r2SCAN+rVV10 run on hydroxylated monoclinic HfO2(-111) slab carrying 2.3 bridging and 2.3 terminal OH groups per square nanometer, band of the O-H stretch of hydrogen-bonded OH bonded to two Hf (2 modes per cell) at the reacting site before the step O-H* + Hf(OMe)4 → O-Hf(OMe)3* + MeOH, 1.3 nm² supercell (remark: such values missed their lab check in r2SCAN+rVV10) finished: mean harmonic wavenumber weighted by IR intensity = 3110 1/cm, harmonic wavenumber after deuteration (H → D) = 2269 1/cm
HSE06 at r2SCAN's lattice run on wurtzite AlN (P63mc), H interstitial, charge -1, C3v symmetry, local vibrational mode: the highest of 2, 2-fold degenerate finished: mode frequency (harmonic) = 1689 1/cm
r2SCAN+rVV10 run on Ru(0001) with no preadsorbed species, gain peak (mostly the wag of CH2 bonded to C and S) in the infrared difference spectrum (after less before, reacting groups only, field normal to the surface, 20 cm-1 line width) of the step EtSH → SEt* + H* (EtSH dissociates at a bond to H), 1.0 nm² supercell (remark: such values missed their lab check in r2SCAN+rVV10; the product may have lower forms) finished: harmonic normal-mode frequency = 1238 1/cm
r2SCAN+rVV10 run on α-cristobalite SiO2(101) with 4.9 single silanols per nm², loss peak (mostly the O-H stretch of weakly hydrogen-bonded OH bonded to Si; the lower in wavenumber of 2 such) in the infrared difference spectrum (after less before, reacting groups only, field normal to the surface, 20 cm-1 line width) of the step O-HfCl3* + NH3 → O-HfCl2(NH2)* + HCl (earlier: HfCl4 binds at O-H and loses Cl as HCl), 1.6 nm² cell (remark: such values missed their lab check in r2SCAN+rVV10; the product may have lower forms) finished: harmonic normal-mode frequency = 3634 1/cm
PBEsol at r2SCAN's lattice run on alpha-Al2O3 (R-3c), N on O's site next to interstitial H, charge +1, C1 symmetry, local vibrational mode: the highest of 2, mainly a stretch of N-H finished: mode frequency (harmonic) = 3127 1/cm
DFT-PBEsol run on Si(110) covered with hydrogen except at the reacting site, band of the Si-H stretch of SiH bonded to Ge and two Si (one mode per cell) at the reacting site before the step SiH2Cl2(g) → SiHCl2* + H* (at two bonded surface atoms (bare Ge and bare Ge)), 1.3 nm² supercell finished: harmonic normal-mode frequency = 2061 1/cm
rev-vdW-DF2 run on β-Si3N4(0001) (NH2: 6.0 nm⁻², NH: 6.0 nm⁻²), band of the antisymmetric N-H stretch of weakly hydrogen-bonded NH2 bonded to Hf and Si (one mode per cell) at the reacting site after the step N-HfCl3* + NH3 → N-HfCl2(NH2)* + HCl (earlier: HfCl4 binds at N-H and loses Cl as HCl), 1.5 nm² supercell (remark: such values missed their lab check in r2SCAN+rVV10; the product may have lower forms) finished: harmonic normal-mode frequency = 3473 1/cm
HSE06 at r2SCAN's lattice run on ordered Hf0.5Zr0.5O2 (Pc), Y–H defect pair (Y_Zr–H_i), polar orthorhombic phase, Hf and Zr in alternate (001) planes, charge -2, C1 symmetry, local vibrational mode: the 2nd highest of 3 finished: harmonic mode frequency ω (96-site supercell, Brillouin zone sampled at one point) = 1264 1/cm